vitreous Hf<sub>2</sub>Si<sub>2</sub>O<sub>5</sub>N<sub>2</sub>, reaction Hf-N + NH3 → Hf-NH2 + H-N of one molecule with one Hf-N bond, initial state with the molecule beside one typical 2.33 Å bond, which joins the target Hf (neighbors: 6 O, 1 N) to the leaving N (neighbors: 1 Si, 3 Hf, angles to this bond 90°, 101° and 114°); r2SCAN+rVV10 (remark: a learned potential made the glass; other bonds change too); net Bader charge of the hafnium atom under attack: 2.67 e; net Bader charge on the departing N: -1.94 e; Bader charge of the molecule-derived N: -1.24 e; net Bader charge on the transferring H: 0.41 e
vitreous HfSiO<sub>4</sub>, reaction Hf-O + NH3 → Hf-NH2 + H-O of one molecule with one Hf-O bond, at one 2.11 Å bond picked as typical, with the attacked Hf bonded to 6 O, and the leaving O to 1 Si and 2 Hf at angles of 92° and 135° to the bond, at the transition state; r2SCAN+rVV10 (remark: a learned potential made the glass; other bonds change too; the attacked bond doesn't fully break); net Bader charge of the hafnium atom under attack: 2.65 e; net Bader charge on the departing O: -1.46 e; Bader charge of the molecule-derived N: -1.40 e; net Bader charge on the transferring H: 0.66 e
vitreous HfAl<sub>2</sub>O<sub>5</sub>, reaction Hf-O + HF → Hf-F + H-O of one molecule with one Hf-O bond, at one 2.23 Å bond picked as typical, with the attacked Hf bonded to 5 O, and the leaving O to 1 Al and 2 Hf at angles of 100° and 140° to the bond, before the molecule comes; r2SCAN+rVV10 (remark: a learned potential made the glass); net Bader charge of the hafnium atom under attack: 2.63 e; net Bader charge on the departing O: -1.48 e
vitreous HfO<sub>2</sub>, reaction Hf-O + H2O → Hf-OH + H-O of one molecule with one Hf-O bond, adsorbate-free starting structure, one typical 2.48 Å bond, first shell of the target Hf: 7 O, of the leaving O: 3 Hf at 96° and 138° to the bond; r2SCAN+rVV10 (remark: a learned potential made the glass); net Bader charge of the hafnium atom under attack: 2.63 e; net Bader charge on the departing O: -1.32 e